Within DFT-PBE, zinc-blende InP in F-43m is found to have a calculated band gap of 0.38 eV. In the lab, it shows a band gap of 1.35 eV (sphalerite, at Γ).
ordered In0.5Sc0.5N in R3m, rhombohedral was studied in DFT-PBEsol, where its shear modulus (Hill average) equals 45.95 GPa, its Young's modulus (Hill average) equals 124.4 GPa, its elastic constant C11 equals 229.7 GPa, its elastic constant C12 equals 113.3 GPa and its elastic constant C13 equals 90.27 GPa.
Within DFT-r2SCAN, B2 MgAg is found to have a density of states within about 0.2 eV of the Fermi level of 0.276 states/eV per atom, a mean Fermi velocity of 13.37 10⁵ m/s, a Drude plasma energy (mean over directions) of 8.609 eV and a resistivity times mean free path, ρλ (mean over directions) of 9.302 10⁻¹⁶ Ω m².
cristobalite-type BAsO4 in I-4 was studied in DFT-PBEsol, where its shear modulus (Hill average) equals 40.64 GPa, its Young's modulus (Hill average) equals 96.70 GPa, its elastic constant C11 equals 113.3 GPa, its elastic constant C12 equals -11.98 GPa and its elastic constant C13 equals 44.15 GPa.